Compound  Symmetry  Case  Functional  Frequency at 50% cumulative lattice thermal conductivity [cm⁻¹]  Frequency at 90% cumulative lattice thermal conductivity [cm⁻¹]
Ba₃NbF₁₀  Cmcm  evaluated at temperature T = 300 K  r2SCAN meta-GGA  44  321
LiCu₂SbS₄  I4̄2m  evaluated at temperature T = 300 K  r2SCAN meta-GGA  33  61
La₂SnS₅  Pbam  evaluated at temperature T = 300 K  r2SCAN meta-GGA  57  145
ordered Sr₀.₆₂₅Ca₀.₃₇₅Te  R3̄m  evaluated at temperature T = 600 K  r²SCAN+rVV10  48  90
KCuPO4  Cmce  at 600 K  r2SCAN meta-GGA  54  283
pekovite (SrSi₂B₂O₈)  -  evaluated at temperature T = 300 K  r2SCAN meta-GGA  69  312
Ca₂Sb  I4/mmm  evaluated at temperature T = 600 K  r²SCAN+rVV10  57  172
MnH2P2O7  C2/c  at 300 K  r²SCAN+U  61  178
TlErP2Se6  P21  at 600 K  r²SCAN+rVV10  19  56
ordered Ba₀.₅Ca₀.₅Fe₂O₄  P3̄1m  evaluated at temperature T = 300 K  r²SCAN+U  54  256
terbium mononitride  Fm3̄m  evaluated at temperature T = 600 K  r2SCAN meta-GGA  115  340
GeSbSe  Pnna  at 300 K  r²SCAN+rVV10  22  88
BSeF  P3m1  evaluated at temperature T = 300 K  r²SCAN+rVV10  61  138
Ag2MnSnSe4  Pmn21  at 300 K  r²SCAN+rVV10  24  84
ilmenite-type sodium manganese trichloride  -  evaluated at temperature T = 300 K  r²SCAN+U  42  124
Cu2FeSiSe4  I-42m  at 300 K  r2SCAN meta-GGA  32  80